| formula | system | functional | remark | result |
|---|---|---|---|---|
| cubic TaC(100) deposited on cubic GaSb(100) | - | r2SCAN+rVV10 with HSE06 band edges | this method failed a lab check: a barrier's change between two metals on one substrate | n-type Schottky barrier 0.54 eV; p-type Schottky barrier 0.07 eV |
| hexagonal SrAg5(11-21) deposited on cubic Lu2O3(100) | - | r2SCAN+rVV10 with HSE06 band edges | this method failed a lab check: a barrier's change between two metals on one substrate | n-type Schottky barrier 2.04 eV; p-type Schottky barrier 3.68 eV |
| N_C at the Ti3SiC2(0001)/4H-SiC(0001) interface | 3.05 × 10¹⁴ atoms per square centimeter | r2SCAN | an idealized interface; this method failed its lab check on Si and Ge | Δφ_Bn, doped minus clean interface -0.15 eV |
| cubic Mo3Si(100) on a tetragonal Nb5Ge3(110) substrate | - | r2SCAN+rVV10 | - | work of separation W_sep 4.69 J m-2; shortest distance across the interface 2.52 Å; work function of the film minus that of the substrate 0.25 eV |